Computed values

Task: estimate the DFT (r2SCAN) result for LaFeGe2 in P-1.
Answer: per-atom electron population of the occupied La(5d) states 2.2, lanthanum 5d band centre (filled states only, Fermi level at zero) -2.60 eV, per-atom electron population of the occupied La(4f) states 0.2, lanthanum 4f band centre (filled states only, Fermi level at zero) -1.67 eV, per-atom electron population of the occupied Fe(3d) states 6.8 and iron 3d band centre (filled states only, Fermi level at zero) -2.47 eV